First-principles data

Tl$_3$Cu$_2$O$_4$ (C2/c) was studied in r²SCAN, where its electron density of states mass equals 2.1 m_e, its effective density of conduction states at 300 K equals 7.4e+19 per cm³, its distance to the next conduction band of its spin equals 0.10 eV, its hole mass equals 2.4 m_e, its hole density of states mass equals 3.4 m_e and its effective density of valence states at 300 K equals 1.5e+20 per cm³.
Sr$_2$Ge$_3$O$_8$ (C2/m) was studied in r²SCAN, where its electron density of states mass equals 0.38 m_e, its effective density of conduction states at 300 K equals 6e+18 per cm³, its distance to the next conduction band equals 3.25 eV, its hole mass equals 4.3 m_e, its hole density of states mass equals 8.1 m_e and its effective density of valence states at 300 K equals 5.8e+20 per cm³.
Within r²SCAN, BaBiBS$_4$ (P2$_1$/m) is found to have an electron density of states mass of 1.5 m_e, an effective density of conduction states at 300 K of 4.7e+19 per cm³, a distance to the next conduction band of 0.21 eV, a hole mass of 1.4 m_e, a hole density of states mass of 2.3 m_e and an effective density of valence states at 300 K of 8.9e+19 per cm³.
BaAl$_2$GeO$_6$ (C2/c) was studied in r²SCAN, where its electron density of states mass equals 0.43 m_e, its effective density of conduction states at 300 K equals 7.1e+18 per cm³, its distance to the next conduction band equals 1.97 eV, its hole mass equals 2.5 m_e, its hole density of states mass equals 2.3 m_e and its effective density of valence states at 300 K equals 8.6e+19 per cm³.
KGdBeS$_3$ (Cmcm) was studied in r²SCAN, where its electron density of states mass equals 0.96 m_e, its effective density of conduction states at 300 K equals 2.4e+19 per cm³, its distance to the next conduction band of its spin equals 0.14 eV, its hole mass equals 1.2 m_e, its hole density of states mass equals 3.3 m_e and its effective density of valence states at 300 K equals 1.5e+20 per cm³.
Li$_4$RaN$_2$ (I4$_1$/amd) was studied in r²SCAN, where its electron density of states mass equals 0.26 m_e, its effective density of conduction states at 300 K equals 3.3e+18 per cm³, its distance to the next conduction band equals 1.04 eV, its hole mass equals 2.5 m_e, its hole density of states mass equals 5.6 m_e and its effective density of valence states at 300 K equals 3.4e+20 per cm³.
Within r²SCAN, NaCa$_3$IrO$_6$ (R$\bar{3}$c) is found to have an electron density of states mass of 7.2 m_e, an effective density of conduction states at 300 K of 4.8e+20 per cm³, a distance to the next conduction band of its spin of 0.00 eV, a hole mass of 4.4 m_e, a hole density of states mass of 10 m_e and an effective density of valence states at 300 K of 8.1e+20 per cm³.
Within r²SCAN, Ag$_2$MoI$_4$O$_{14}$ (C2/c) is found to have an electron density of states mass of 6.8 m_e, an effective density of conduction states at 300 K of 4.4e+20 per cm³, a distance to the next conduction band of 0.00 eV, a hole mass of 5.2 m_e, a hole density of states mass of 4.1 m_e and an effective density of valence states at 300 K of 2.1e+20 per cm³.
K2RhF8 (C2/m) was studied in r²SCAN, where its electron density of states mass equals 39 m_e, its effective density of conduction states at 300 K equals 6.2e+21 per cm³, its distance to the next conduction band of its spin equals 0.00 eV, its hole density of states mass equals 27 m_e, its effective density of valence states at 300 K equals 3.5e+21 per cm³ and its distance to the next valence band of its spin equals 0.24 eV.
Se (P2$_1$2$_1$2$_1$) was studied in r2SCAN+rVV10, where its electron density of states mass equals 4.3 m_e, its effective density of conduction states at 300 K equals 2.3e+20 per cm³, its distance to the next conduction band equals 0.00 eV, its hole mass equals 3.8 m_e, its hole density of states mass equals 5.8 m_e and its effective density of valence states at 300 K equals 3.5e+20 per cm³. Experiment gives Se (trigonal, P3121) a hole mass of 1.4 m_e (density-of-states).
C$_5$H$_6$F$_6$O$_2$ (P1) was studied in r2SCAN+rVV10, where its electron density of states mass equals 1.6 m_e, its effective density of conduction states at 300 K equals 5e+19 per cm³, its distance to the next conduction band equals 0.15 eV, its hole mass equals 26 m_e, its hole density of states mass equals 13 m_e and its effective density of valence states at 300 K equals 1.2e+21 per cm³.
Within r2SCAN+rVV10, C$_5$H$_{22}$B$_{11}$NSn (P$\bar{1}$) is found to have an electron density of states mass of 4.8 m_e, an effective density of conduction states at 300 K of 2.7e+20 per cm³, a distance to the next conduction band of 0.07 eV, a hole mass of 23 m_e, a hole density of states mass of 13 m_e and an effective density of valence states at 300 K of 1.2e+21 per cm³.
Cs2PbCe2Se6 (C2/m) was studied in r2SCAN+rVV10, where its electron density of states mass equals 24 m_e, its effective density of conduction states at 300 K equals 2.9e+21 per cm³, its distance to the next conduction band equals 0.00 eV, its hole mass equals 3.4 m_e, its hole density of states mass equals 6.1 m_e and its effective density of valence states at 300 K equals 3.8e+20 per cm³.
Within r²SCAN, RuSeS (Fdd2) is found to have an electron density of states mass of 0.95 m_e, an effective density of conduction states at 300 K of 2.3e+19 per cm³, a distance to the next conduction band of 0.57 eV, a hole mass of 1.0 m_e, a hole density of states mass of 3.4 m_e and an effective density of valence states at 300 K of 1.6e+20 per cm³.
Ca$_2$PbO$_4$ (Pbam) was studied in r²SCAN, where its electron density of states mass equals 0.41 m_e, its effective density of conduction states at 300 K equals 6.5e+18 per cm³, its distance to the next conduction band equals 1.10 eV, its hole mass equals 2.3 m_e, its hole density of states mass equals 2.7 m_e and its effective density of valence states at 300 K equals 1.1e+20 per cm³.
Within r²SCAN, Y$_2$HfO$_5$ (C2/c) is found to have an electron density of states mass of 5.7 m_e, an effective density of conduction states at 300 K of 3.4e+20 per cm³, a distance to the next conduction band of 0.29 eV, a hole mass of 2.8 m_e, a hole density of states mass of 6.1 m_e and an effective density of valence states at 300 K of 3.8e+20 per cm³.
RbHSO$_4$ (Pc) was studied in r²SCAN, where its electron density of states mass equals 0.52 m_e, its effective density of conduction states at 300 K equals 9.5e+18 per cm³, its distance to the next conduction band equals 0.81 eV, its hole mass equals 29 m_e, its hole density of states mass equals 15 m_e and its effective density of valence states at 300 K equals 1.4e+21 per cm³.
Within r²SCAN, Cs$_3$Nb$_5$O$_{14}$ (P31m) is found to have an electron density of states mass of 4.1 m_e, an effective density of conduction states at 300 K of 2.1e+20 per cm³, a distance to the next conduction band of 0.00 eV, a hole mass of 7.8 m_e, a hole density of states mass of 13 m_e and an effective density of valence states at 300 K of 1.1e+21 per cm³.
TlLuS2 (R-3m) was studied in r²SCAN, where its electron density of states mass equals 1.7 m_e, its effective density of conduction states at 300 K equals 5.8e+19 per cm³, its distance to the next conduction band equals 0.56 eV, its hole mass equals 0.37 m_e, its hole density of states mass equals 0.44 m_e and its effective density of valence states at 300 K equals 7.3e+18 per cm³.
C$_{16}$H$_{11}$N$_5$S$_2$ (P$\bar{1}$) was studied in r2SCAN+rVV10, where its electron density of states mass equals 5.1 m_e, its effective density of conduction states at 300 K equals 2.9e+20 per cm³, its distance to the next conduction band equals 0.02 eV, its hole mass equals 15 m_e, its hole density of states mass equals 10 m_e and its effective density of valence states at 300 K equals 8.5e+20 per cm³.
C5H9N2O8Y (C2221) was studied in r2SCAN+rVV10, where its electron density of states mass equals 9.4 m_e, its effective density of conduction states at 300 K equals 7.3e+20 per cm³, its distance to the next conduction band equals 0.00 eV, its hole mass equals 6.9 m_e, its hole density of states mass equals 7.5 m_e and its effective density of valence states at 300 K equals 5.2e+20 per cm³.
Within r2SCAN+U+rVV10, K2VCl4 (I4/mmm) is found to have an electron density of states mass of 2.8 m_e, an effective density of conduction states at 300 K of 1.2e+20 per cm³, a distance to the next conduction band of its spin of 0.22 eV, a hole mass of 7.8 m_e, a hole density of states mass of 9.2 m_e and an effective density of valence states at 300 K of 7e+20 per cm³.
C$_2$H$_4$BrN$_3$ (P2$_1$/c) was studied in r2SCAN+rVV10, where its electron density of states mass equals 9.5 m_e, its effective density of conduction states at 300 K equals 7.3e+20 per cm³, its distance to the next conduction band equals 0.00 eV, its hole mass equals 18 m_e, its hole density of states mass equals 18 m_e and its effective density of valence states at 300 K equals 2e+21 per cm³.
NaCaBeCl$_5$ (C2/c) was studied in r2SCAN+rVV10, where its electron density of states mass equals 0.47 m_e, its effective density of conduction states at 300 K equals 8e+18 per cm³, its distance to the next conduction band equals 0.25 eV, its hole mass equals 3.7 m_e, its hole density of states mass equals 3.6 m_e and its effective density of valence states at 300 K equals 1.7e+20 per cm³.